DFT results

## AlN2Sc [#141], biaxial ε∥ = +0.75%, (001) plane
r2SCAN results
cell parameter a: 4.406 Å
lattice parameter c: 8.330 Å
volumetric mass density: 4.106 g/cc
mean distance to the closest neighbouring atom: 2.027 Å
shortest center-to-vertex distance in the Al coordination polyhedron: 1.972 Å
first-shell Al bond distance (max.): 2.206 Å

## CGeSi3Sn5 [#8], at 1 GPa
r2SCAN results
cell parameter a: 21.38 Å
unit cell dimension b: 4.102 Å
lattice parameter c: 5.813 Å
volumetric mass density: 5.156 g/cc
mean distance to the closest neighbouring atom: 2.388 Å
shortest center-to-vertex distance in the C coordination polyhedron: 2.211 Å